Simulation summary

Compound  Symmetry  System  Functional  Remark  Result
SiGe  C2, monoclinic  (100) surface plane, hydrogen-terminated film, 3.5 Å thick  hybrid DFT (HSE06)  -  nucleus-to-nucleus film thickness excluding hydrogen atoms 2.809 angstrom; d_min (non-H atoms only) 2.327 angstrom
macedonite (PbTiO3)  -  -  hybrid DFT (HSE06)  -  calculated energy gap 3.16 eV
W2O3  R-3c, rhombohedral  -  DFT (PBEsol)  -  mean atomic volume 10.5 Å³/atom
AlB2-type ScZn2  -  neutral zinc on the scandium site (Zn_{Sc}), 36-atom host supercell, Sc-rich regime  DFT (LDA)  -  formation energy 2.08 eV
La2Rh4Ge3Si  P-4m2, tetragonal  neutral germanium-site vacancy (V_{Ge}) (4-fold site), 40-atom supercell  rev-vdW-DF2  -  DOS within ~0.4 eV of EF 0.595 states/eV per atom
Ba2EuReO6  Fm-3m  (110) surface, 11.9 Å film  hybrid DFT (HSE06)  not the ground state  magnetization M 0.80 μB/atom
LaIr3Pt2  P6/mmm, hexagonal  neutral iridium on the platinum site (Ir_{Pt}), 36-atom simulation cell, with respect to the elemental phases  DFT (PBEsol)  -  formation energy 0.72 eV
CrRh2Sn  I4/mmm, tetragonal  bismuth-for-tin substitution (Bi_{Sn}), 1 of 8 replaced  LDA+SOC  -  DOS within ~0.4 eV of EF 0.618 states/eV per atom; total magnetization of the cell 0.162 μB; maximum atom-resolved spin moment 2.604 μB; maximum magnitude of the site-projected orbital moment 0.004 μB
GaBNP  P3m1  neutral B-on-Ga antisite, 36-atom cell  SCAN+rVV10  -  calculated largest energy gap near the Fermi level 0.589 eV; calculated HOMO-LUMO energy gap ΔEHL 0.589 eV
ScNb2O6  P21/c, monoclinic  (001) surface plane, d_slab = 8.5 Å  hybrid DFT (HSE06)  doubtful: it includes the strain energy of another functional's geometry  E_surf 0.74 J/m2
Ce5Si3  I4/mcm  -  hybrid DFT (HSE06)  -  DOS within ~0.4 eV of EF 0.826 states/eV per atom; spin polarization near the Fermi level 33.59 %; maximum atom-resolved spin moment 0.989 μB
TiCoGe  P63mc, hexagonal  (10-10) surface plane, d_slab = 10.3 Å  DFT (r2SCAN)  -  work function 4.73 eV
K4As3PH4  P1, triclinic  -  PET-MAD-S 1.6 (machine-learned potential)  -  heat of formation -0.36 eV/atom
Sn5Ge7Si4  P3m1, trigonal  lead-for-tin substitution (Pb_{Sn}) (next to 3 Si and 1 Sn), 1 of 15 replaced  MS-B86bl  doubtful: it includes the strain energy of another functional's geometry  substitutional energy 0.64 eV
ZrWCoSi2  I-4m2  Mo substituting for W, 1 in 5  MACE-MPA-0 (machine-learned potential)  -  substitutional energy -0.59 eV
Mg2ZnS3  Cc, monoclinic  copper-for-zinc substitution (Cu_{Zn}), 1 of 6 replaced  DFT (r2SCAN)  -  calculated largest energy gap near the Fermi level 2.853 eV; calculated HOMO-LUMO energy gap ΔEHL 0.276 eV
CoAgAl3  P3m1  Sn substituting for Al (8-fold site), 1 in 18  hybrid DFT (HSE06)  -  DOS within ~0.4 eV of EF 0.205 states/eV per atom
cubic HgF2  -  (110) surface plane, d_slab = 15.7 Å  DFT (r2SCAN)  -  E_surf 0.52 J/m2
CuZn2P2O8  P-1, triclinic  (001) surface plane, d_slab = 6.1 Å  DFT (r2SCAN)  -  ionization potential 7.73 eV
Nb2MoCo  Fm-3m, cubic  -  hybrid DFT (HSE06)  -  DOS within ~0.2 eV of EF 0.500 states/eV per atom; spin polarization near the Fermi level 38.97 %; maximum atom-resolved spin moment 1.815 μB
V2O5  P21/c  sheet, 1 layer  HSE06+D3(BJ)  doubtful: it includes the strain energy of another functional's geometry  heat of formation -2.13 eV/atom
NbW2Mo  Immm  -  DFT (r2SCAN)  -  lattice constant a 3.187 angstrom; lattice parameter b 4.498 angstrom; length of lattice vector c 9.082 angstrom; mass per unit volume 14.20 g/cc; average nearest-neighbor distance 2.751 angstrom; average distance between Mo and its 8 nearest neighbours 2.752 angstrom
In3Ga5P8  Cm, monoclinic  neutral indium on the gallium site (In_{Ga}) (site 5 of 5), 48-atom simulation cell, with respect to the elemental phases  optB88-vdW  doubtful: it includes the strain energy of another functional's geometry  formation energy 0.58 eV
Mg2Cd2SeTe3  Pm, monoclinic  -  hybrid DFT (HSE06)  -  hole effective mass (harmonic mean over directions) 0.435 m_e
Cs3ReO5  Cmcm, orthorhombic  nitrogen-for-oxygen substitution (N_{O}) (site 3 of 3), 1 of 20 replaced  hybrid DFT (HSE06)  -  ΔV/V (per-atom volumes) 0.729 %
Pb6Se5Te  Pmmm, orthorhombic  arsenic-for-selenium substitution (As_{Se}) (site 2 of 3), 1 of 20 replaced  hybrid DFT (HSE06)  -  calculated largest energy gap near the Fermi level 0.553 eV; calculated HOMO-LUMO energy gap ΔEHL 0.000 eV
Hf2Cr3Al  R-3m  neutral Al vacancy, 24-atom cell, from the pure elements  DFT (PBEsol)  -  formation energy 3.63 eV
SnSSe  R3m  neutral H interstitial, 24-atom cell, from the pure elements  hybrid DFT (HSE06)  doubtful: it includes the strain energy of another functional's geometry  formation energy 0.66 eV
ZrS2  R-3m, rhombohedral  -  r2SCAN+D3(BJ)  -  mean atomic volume 23.0 Å³/atom
Ni4Cu5  I4/mmm  (110) surface, 10.5 Å film  hybrid DFT (HSE06)  -  calculated energy gap 0.00 eV
Nb2MnSi2  P4/mbm, tetragonal  (100) surface plane, d_slab = 9.5 Å  HISS  not the ground state; doubtful: it includes the strain energy of another functional's geometry  E_surf 2.71 J/m2
Sr2ZrTiO6  C2/m  neutral O vacancy (4-fold site), 30-atom cell  DFT (PBEsol)  doubtful: the moment doesn't fit the electron count, so bands are partly filled on this k-mesh  total magnetization of the cell 1.157 μB; maximum atom-resolved spin moment 0.113 μB